Simulation summary

* strontium titanium tantalum oxide (Sr4Ti3TaO12) [Im-3m]: r2SCAN+U Sr 4d projected DOS at the Fermi level (states/eV per Sr atom) 0.022, Ti 3d projected DOS at the Fermi level (states/eV per Ti atom) 0.78, Ta 5d projected DOS at the Fermi level (states/eV per Ta atom) 0.39, O 2p projected DOS at the Fermi level (states/eV per O atom) 0.016
* cubic perovskite CsHgCl3: r2SCAN+rVV10 Hg 5d projected DOS at the Fermi level (states/eV per Hg atom) 0.037, Cl 3p projected DOS at the Fermi level (states/eV per Cl atom) 0.049
* Ir-Pt-Zn compound Ir2PtZn8 [Cmmm]: DFT-r2SCAN Ir 5d projected DOS at the Fermi level (states/eV per Ir atom) 0.73, Pt 5d projected DOS at the Fermi level (states/eV per Pt atom) 0.19, Zn 3d projected DOS at the Fermi level (states/eV per Zn atom) 0.010
* Ca-Rh-Au compound Ca8RhAu2 [C2/m]: DFT-r2SCAN Ca 3d projected DOS at the Fermi level (states/eV per Ca atom) 0.73, Rh 4d projected DOS at the Fermi level (states/eV per Rh atom) 0.23, Au 5d projected DOS at the Fermi level (states/eV per Au atom) 0.054